First-principles data

At the rev-vdW-DF2 level, CH3NHCH2 adsorbed on Rh(111) shows a shortest C–Rh bond length between adsorbate and surface of 2.08 Å, a shortest N–Rh bond length between adsorbate and surface of 2.12 Å, a d(C–H) in the adsorbate of 1.10 Å, a d(C–N) in the adsorbate of 1.48 Å and a d(N–H) in the adsorbate of 1.03 Å.